Computed values

When an In atom (neighbours O at 2.10, 2.13, 2.19, 2.22, 2.26 and 2.27 Å; nearest metal Zn at 3.06 Å; 4.82 Å from the defect) at an O vacancy (charge +1; the missing O was bonded to 3 In and 1 Ga; nearest metals Ga at 1.8 Å, In at 2.3 Å, In at 2.5 Å, In at 2.7 Å and Ga at 3.3 Å) in InGaZnO<sub>4</sub> (amorphous, low density, 5.53 g/cm³) is calculated with LAK on r²SCAN geometries (remark: not checked against measurements; a learned potential made the glass; the isotropic part lacks core polarization; this form is never the stable one in HSE06), the isotropic ¹¹⁵In hyperfine coupling is 88.0 MHz, the principal ¹¹⁵In hyperfine value (smallest in size) is 84.0 MHz, the principal ¹¹⁵In hyperfine value (middle in size) is 85.0 MHz and the principal ¹¹⁵In hyperfine value (largest in size) is 96.0 MHz.